## In substituting for one Si atom at a depth of 3.2 Å in Si-terminated Mo3Si(110)
rev-vdW-DF2 results
signed vertical distance of In above the clean slab's top atoms: -3.18 Å
shift of In from its lattice site: 0.05 Å
minimum In–Mo interatomic distance: 2.73 Å
AIM atomic charge q_In: -0.15 e
max. host atom displacement: 0.14 Å

## In-doped stepped Ru(10-15) (one dopant atom on the Ru site 3.9 Å below the surface)
rev-vdW-DF2 results
signed vertical distance of In above the clean slab's top atoms: -3.82 Å
shift of In from its lattice site: 0.07 Å
minimum In–Ru interatomic distance: 2.71 Å
AIM atomic charge q_In: 0.52 e
max. host atom displacement: 0.17 Å